Simulation summary

According to DFT-r2SCAN, WMoCr4 (F-43m) has a computed band gap of 0.00 eV.
According to r2SCAN+rVV10, KLa4Te5 (Immm, no. 71) has a volume of 34.8 Å³/atom.
At the r2SCAN+rVV10 shifted to the HSE06 gap level, In2GeI8 (C2/m) shows a computed onset above band gap of 0.34 eV, an onset of direct absorption at 10 per μm of 3.36 eV, a direct absorption at 589 nm of 0.00 per μm and an efficiency of an ideal solar cell 0.5 μm thick by direct absorption of 8.9 %.
According to r2SCAN+U+rVV10, BiFe2Cl8 (C2/m, no. 12) has a hole mass (at 4° from c) of 2.8 m_e and a hole mass (at 4° from the normal to the bc plane) of 44 m_e.
At the DFT-r2SCAN level, La2Cu2P3 (C2/m, no. 12) shows an interband ε2 (3 eV) of 12 and an interband ε2 (5 eV) of 9.0.
At the DFT-r2SCAN level, Co3Ir (Pmm2) shows a states at the Fermi level of 0.87 per eV per atom.
At the DFT-HSE06 level, AgFeBrCl3 (P1, no. 1) shows a computed least direct gap of 2.97 eV.
At the DFT-r2SCAN level, Zr5C3As2 (R-3m) shows a mean interband ε2 from 800 to 2500 nm of 11.